First-principles data

[HISS + transition-state theory with a kT/h prefactor] a Si dangling bond (backed by two Si and one O) near the interface of HfO2/SiO2 on Si(001), 0.5 Å into the Si from interface 4, the lower (001) face of Si against SiO2, total charge 0, reaction: among the atoms of Si-H + HF, a step that breaks Si-H, O-H and Hf-F and forms Si-F, Hf-H and H-H (remark: one path at one site in one model; a more direct path may be much lower; not checked against measurements): log10(k_rev/s⁻¹) with zero-point energy correction at 125 °C = -21.5, log10(k_rev/s⁻¹) with zero-point energy correction at 400 °C = -7.2
[r²SCAN + transition-state theory with a kT/h prefactor] near-interface oxygen vacancy in a-SiO2/a-InGaZnO4, structural model 2, 6.6 Å into the amorphous InGaZnO4 from interface 1, total charge +1, reaction: H in the O vacancy → the vacancy + H on a nearby anion (remark: one path at one site in one model; the products have a lower arrangement; not checked against measurements): log10(k_rev/s⁻¹) with zero-point energy correction at 125 °C = 2.1, log10(k_rev/s⁻¹) with zero-point energy correction at 400 °C = 6.8
[r²SCAN+rVV10 + transition-state theory with a kT/h prefactor] SiO2 layer on Si0.75Ge0.25(001) strained to match silicon in-plane, Si dangling bond (backed by two Si and one Ge, a model of the Pb1 centre) near the interface, 1.0 Å into the Si0.75Ge0.25 from interface 1, total charge 0, reaction: Si• + HF → Si-F + H (remark: one path at one site in one model; a route with other bond changes is lower; an end point may not be fully relaxed; more than one step, with one saddle converged; not checked against measurements): log10(k_rev/s⁻¹) with zero-point energy correction at 125 °C = -1.5, log10(k_rev/s⁻¹) with zero-point energy correction at 400 °C = 4.6
[RPBE + transition-state theory with a kT/h prefactor] normal Si-Si linkage near the interface of Si-lattice-matched strained Si0.5Ge0.5(001) with SiO2, 1.6 Å into the Si0.5Ge0.5 from interface 1, total charge 0, reaction: Si-Si + HF → Si-F + H-Si (remark: one path at one site in one model; the products have a lower arrangement; not checked against measurements): log10(k_rev/s⁻¹) with zero-point energy correction at 125 °C = -3.6, log10(k_rev/s⁻¹) with zero-point energy correction at 400 °C = 3.4
[HSE06 + transition-state theory with a kT/h prefactor] oxygen vacancy near the a-Al2O3/a-InGa3Zn2O8 interface, 0.7 Å into the amorphous Al2O3 from interface 1, total charge 0, reaction: the O vacancy + H2 → 2 H on its cations (remark: one path at one site in one model; not checked against measurements): log10(k_rev/s⁻¹) with zero-point energy correction at 125 °C = -13.4, log10(k_rev/s⁻¹) with zero-point energy correction at 400 °C = -2.4
[HSE06 + transition-state theory with a kT/h prefactor] oxygen vacancy near the a-Al2O3/a-InGaZn4O7 interface, 1.4 Å into the amorphous InGaZn4O7 from interface 2, total charge 0, reaction: the O vacancy + H2 → 2 H on its cations (remark: one path at one site in one model; not checked against measurements): log10(k_rev/s⁻¹) with zero-point energy correction at 125 °C = -2.9, log10(k_rev/s⁻¹) with zero-point energy correction at 400 °C = 3.8
[RPBE + transition-state theory with a kT/h prefactor] Ga dangling bond backed by two As atoms and one O atom near the Al2O3 interface with the cation-terminated (001) face of In0.5Ga0.5As, 0.5 Å into the In0.5Ga0.5As from interface 2, the lower cation-terminated (001) face of In0.5Ga0.5As against Al2O3, total charge 0, reaction: Ga• + HCl → Ga-Cl + H (remark: one path at one site in one model; the dangling bond's spin starts on another atom; the released atom ends up bonded, not free; the products have a lower arrangement; not checked against measurements): log10(k_rev/s⁻¹) with zero-point energy correction at 125 °C = 2.2, log10(k_rev/s⁻¹) with zero-point energy correction at 400 °C = 6.8
[RPBE + transition-state theory with a kT/h prefactor] an O vacancy near the interface of amorphous HfO2 on amorphous In3GaZn2O8, 0.0 Å into the amorphous HfO2 from interface 2, total charge 0, reaction: the O vacancy + H2 → 2 H on its cations (remark: one path at one site in one model; may include a change elsewhere in the stack; an end point may not be fully relaxed; not checked against measurements): log10(k_rev/s⁻¹) with zero-point energy correction at 125 °C = 8.7, log10(k_rev/s⁻¹) with zero-point energy correction at 400 °C = 10.7
[HSE06 + transition-state theory with a kT/h prefactor] a Si dangling bond (backed by two N and one O) near the interface of Si4O5N2 on Si(001), 1.9 Å into the amorphous Si4O5N2 from interface 1, total charge 0, reaction: Si-H + NH3 → Si-NH2 + H2 (remark: one path at one site in one model; a route with other bond changes is lower; an end point may not be fully relaxed; more than one step, with one saddle converged; not checked against measurements): log10(k_rev/s⁻¹) with zero-point energy correction at 125 °C = -19.7, log10(k_rev/s⁻¹) with zero-point energy correction at 400 °C = -6.1
[HSE06 + transition-state theory with a kT/h prefactor] oxygen vacancy near the a-HfO2/a-InGaZnO4 interface, 0.7 Å into the amorphous HfO2 from interface 2, total charge +2, reaction: H in the O vacancy + H on a nearby anion → the vacancy + H2 (remark: one path at one site in one model; not checked against measurements): log10(k_rev/s⁻¹) with zero-point energy correction at 125 °C = 9.7, log10(k_rev/s⁻¹) with zero-point energy correction at 400 °C = 11.2
[r²SCAN+rVV10 + transition-state theory with a kT/h prefactor] a regular Si-O bond near the interface of SiO2 on Si(001), 0.7 Å into the amorphous SiO2 from interface 1, total charge 0, reaction: among the atoms of Si-O + H2O, a step that breaks O-H and forms Si-O and O-H (remark: one path at one site in one model; a more direct path may be much lower; not checked against measurements): log10(k_rev/s⁻¹) with zero-point energy correction at 125 °C = 9.9, log10(k_rev/s⁻¹) with zero-point energy correction at 400 °C = 11.4
[HSE06 + transition-state theory with a kT/h prefactor] a Si dangling bond (backed by one Ge, one O and one Si) near the interface of HfO2/SiO2 on Si0.5Ge0.5(001) strained to Si, 0.4 Å into the Si0.5Ge0.5 from interface 4, the lower (001) face of Si0.5Ge0.5 against SiO2, total charge +1, reaction: Si-H + H on an anion → bare Si + H2 (remark: one path at one site in one model; this method missed its lab check): log10(k_rev/s⁻¹) with zero-point energy correction at 125 °C = 5.0, log10(k_rev/s⁻¹) with zero-point energy correction at 400 °C = 8.5
[HSE06 + transition-state theory with a kT/h prefactor] non-defect O atom near the interface of a-InGaZnO4 with an a-Al2O3 overlayer, 3.1 Å into the amorphous Al2O3 from interface 2, total charge +1, reaction: O-H → H on another O, sought towards the channel's middle (remark: one path at one site in one model; may include a change elsewhere in the stack; the products have a lower arrangement; not checked against measurements): log10(k_rev/s⁻¹) with zero-point energy correction at 125 °C = 10.8, log10(k_rev/s⁻¹) with zero-point energy correction at 400 °C = 11.9
[RPBE + transition-state theory with a kT/h prefactor] C dangling bond (three Si back bonds) near the interface of SiO2 with the polar faces of 4H-SiC, 0.8 Å into the 4H-SiC from interface 2, the C face, (000-1), of 4H-SiC against SiO2, total charge 0, reaction: C-H + H2O → C-OH + H2 (remark: one path at one site in one model; not checked against measurements): log10(k_rev/s⁻¹) with zero-point energy correction at 125 °C = -35.2, log10(k_rev/s⁻¹) with zero-point energy correction at 400 °C = -15.3
[HSE06 + transition-state theory with a kT/h prefactor] an O vacancy near the interface of amorphous Al2O3 on bixbyite In2O3(001), 7.2 Å into the bixbyite In2O3 from interface 2, total charge 0, reaction: the O vacancy + H2 → 2 H on its cations (remark: one path at one site in one model; an end point may not be fully relaxed; not checked against measurements): log10(k_rev/s⁻¹) with zero-point energy correction at 125 °C = -3.5, log10(k_rev/s⁻¹) with zero-point energy correction at 400 °C = 3.4
[LC-ωPBE + transition-state theory with a kT/h prefactor] a Si dangling bond (backed by one Ge, one O and one Si) near the interface of HfO2/SiO2 on Si0.75Ge0.25(001) strained to Si, 0.6 Å into the Si0.75Ge0.25 from interface 1, the upper (001) face of Si0.75Ge0.25 against SiO2, total charge 0, reaction: Si• + HF → Si-F + H (remark: one path at one site in one model; the released atom ends up bonded, not free; an end point may not be fully relaxed; not checked against measurements): log10(k_rev/s⁻¹) with zero-point energy correction at 125 °C = -14.4, log10(k_rev/s⁻¹) with zero-point energy correction at 400 °C = -3.0
[r²SCAN + transition-state theory with a kT/h prefactor] near-interface Si dangling bond backed by three Si, Si2N2O on Si(001), 1.0 Å into the Si from interface 2, total charge 0, reaction: Si• + H2 → Si-H + H (remark: one path at one site in one model; the released atom ends up bonded, not free; an end point may not be fully relaxed; the path dips below its end; the same calculation in HSE06 missed its lab check): log10(k_rev/s⁻¹) with zero-point energy correction at 125 °C = 3.4, log10(k_rev/s⁻¹) with zero-point energy correction at 400 °C = 7.5
[r²SCAN+rVV10 + transition-state theory with a kT/h prefactor] N(Si)2 dangling-bond defect near the interfaces of Si3N4 with the polar faces of Al0.25Ga0.75N, 4.8 Å into the amorphous Si3N4 from interface 2, the N face, (000-1), of Al0.25Ga0.75N against Si3N4, total charge 0, reaction: N• + H2 → N-H + H (remark: one path at one site in one model; not checked against measurements): log10(k_rev/s⁻¹) with zero-point energy correction at 125 °C = 8.2, log10(k_rev/s⁻¹) with zero-point energy correction at 400 °C = 10.4
[HSE06 + transition-state theory with a kT/h prefactor] oxygen vacancy near the a-HfO2/a-In2O3 interface, 0.6 Å into the amorphous In2O3 from interface 1, total charge +2, reaction: H in the O vacancy + H on a nearby anion → the vacancy + H2 (remark: one path at one site in one model; not checked against measurements): log10(k_rev/s⁻¹) with zero-point energy correction at 125 °C = 10.5, log10(k_rev/s⁻¹) with zero-point energy correction at 400 °C = 11.7
[r²SCAN + transition-state theory with a kT/h prefactor] Si2N• center near the Si3N4/Si(001) interface, 0.1 Å into the Si from interface 2, total charge +1, reaction: N-H → bare N + H in a nearby bond (remark: one path at one site in one model; the products have a lower arrangement; a carrier stays in the bands, so the reacting atoms have another charge; not checked against measurements): log10(k_rev/s⁻¹) with zero-point energy correction at 125 °C = 8.8, log10(k_rev/s⁻¹) with zero-point energy correction at 400 °C = 10.7
[HSE06 + transition-state theory with a kT/h prefactor] near-interface Ge dangling bond backed by three Ge, GeO2 on Ge(001), 0.9 Å into the Ge from interface 1, total charge 0, reaction: Ge-H + H2O → Ge-OH + H2 (remark: one path at one site in one model; the products have a lower arrangement; not checked against measurements): log10(k_rev/s⁻¹) with zero-point energy correction at 125 °C = 3.9, log10(k_rev/s⁻¹) with zero-point energy correction at 400 °C = 7.8
[RPBE + transition-state theory with a kT/h prefactor] oxygen vacancy near the a-HfO2/a-InGaZn4O7 interface, 1.8 Å into the amorphous InGaZn4O7 from interface 1, total charge 0, reaction: the O vacancy + H2 → 2 H on its cations (remark: one path at one site in one model; more than one step, with one saddle converged; not checked against measurements): log10(k_rev/s⁻¹) with zero-point energy correction at 125 °C = 3.8, log10(k_rev/s⁻¹) with zero-point energy correction at 400 °C = 7.7
[HSE06 + transition-state theory with a kT/h prefactor] O vacancy near the interface of monoclinic HfO2(001) on amorphous SiO2, 2.2 Å into the amorphous SiO2 from interface 1, total charge 0, reaction: among the atoms of Si-Si + a free H atom, a step that breaks Si-Si and Si-O and forms Si-H (remark: one path at one site in one model; a more direct path may be much lower; not checked against measurements): log10(k_rev/s⁻¹) with zero-point energy correction at 125 °C = -0.9, log10(k_rev/s⁻¹) with zero-point energy correction at 400 °C = 5.0
[RPBE + transition-state theory with a kT/h prefactor] near-interface Si dangling bond backed by three Si, HfO2 on Si(001), 0.7 Å into the Si from interface 2, the lower (001) face of Si against HfO2, total charge 0, reaction: Si-H → bare Si + H in a nearby bond (remark: one path at one site in one model; the products have a lower arrangement; the same calculation in HSE06 missed its lab check): log10(k_rev/s⁻¹) with zero-point energy correction at 125 °C = 8.3, log10(k_rev/s⁻¹) with zero-point energy correction at 400 °C = 10.4